At the DD-r2SCAN level, the complex formed by a vacancy and a substitutional Se dopant in diamond cubic Si (Fd$\bar{3}$m) (spin magnetic moments of 2 and 1 μB in charge states 0 and -1, respectively) (remark: the spin is unsure; such barriers missed their lab check, and real ones can be far lower) shows a ΔE$_b$ for electron capture, q = 0 (classical, from potential energy curves along the configuration coordinate) of 0.01 eV, a Marcus barrier for electron capture in charge state 0 of 0.01 eV and an E$_b$ (Marcus), hole capture, q = -1 of 1.16 eV. According to optB88-vdW//rev-vdW-DF2, Al(hfac)I adsorbed on Al-terminated θ-CuAl2(001) (hfac: hexafluoroacetylacetonate) (remark: the same calculation in rev-vdW-DF2 missed its lab check) has a formation energy (against Al(s), HI(g), H2O(g), CH4(g), HF(g) and H2(g)) of 3.88 eV. At the ωB97X-D3(BJ) level, gaseous tfac⁺ (singlet, rearranged, cation of: the neutral radical of the trifluoroacetylacetonato ligand) shows a lowest net atomic charge on O from Hirshfeld population analysis of -0.14 e, a highest Hirshfeld charge on any O atom of 0.04 e, a lowest net atomic charge on F from Hirshfeld population analysis of -0.06 e and a highest Hirshfeld charge on any F atom of -0.03 e. According to PBEsol (partly with r2SCAN force constants) + T-matrix and Boltzmann transport, Mn on Al's site in alpha-Al2O3 (R-3c) (charge +1, 3 unpaired electrons, no free-carrier scattering, 1e20 defects/cm³, averaged over directions) (remark: the same calculation in r2SCAN missed its lab check on dopants that give free carriers; leaves out scattering by the defect's spin or reorientation) has a κ$_L$ (300 K, defect mass perturbation only) of 33.8 W/(m K). At the optB88-vdW//rev-vdW-DF2 level, the reaction cyclo[C(CHC)CCHCHCH]* → CCHCHCHCCHC* on Rh(211) (remark: not checked against measurements) shows an energy change of the surface reaction, each species adsorbed on its own of -0.23 eV. At the r2SCAN on HSE06 geometries level, the complex formed by the Ga vacancy and a substitutional Si impurity at the Ga site in InGaZnO$_4$ (P2/m) (Ga and Zn ordered in rows, charge -1, spin 1/2, about C1 symmetry, nucleus: Zn with 4 O at 1.91 to 2.01 Å, 2.27 Å from the atom with the most spin) (remark: this charge is never the stable one) shows a C$_Q$(⁶⁷Zn) of -16.1 MHz and a local spin population from Voronoi analysis of 0.039 electrons. According to PBEsol (partly with r2SCAN force constants) + T-matrix and Boltzmann transport, Ge on Be's site in wurtzite BeO (P63mc) (charge +2, no free-carrier scattering, 1e20 defects/cm³, averaged over directions) (remark: the same calculation in r2SCAN missed its lab check on dopants that give free carriers; the defect's scattering is probably a little low) has a lattice thermal conductivity at room temperature with a boundary scattering length of 20 nm of 42.3 W/(m K), a lattice thermal conductivity at room temperature with a boundary scattering length of 100 nm of 86.1 W/(m K) and a lattice thermal conductivity at room temperature with a boundary scattering length of 1000 nm of 126 W/(m K). According to LDA, wurtzite ZnO with Mg on 58.3% of the cation sites (stress-free, one quasi-random Mg28Zn20O48 cell) (remark: the same calculation in r2SCAN+rVV10 missed its lab check) has an electronic dielectric constant in the basal plane of 3.54 and an extraordinary component of the high-frequency dielectric tensor, E ∥ c of 3.63.